[DD-r2SCANH with spin-orbit coupling] LuAuO2 in R-3m: calculated energy gap = 3.75 eV
[HSEsol] BaBi2Mg2 in #164: magnetic moment = 0.00 μB per atom
[TASK] Li2O2Zn in #11: calculated difference between the minimum direct gap and the fundamental gap with the TASK functional = 0.29 eV
[r2SCAN+rVV10] silicon chloride trifluoride in #14: calculated energy gap = 7.08 eV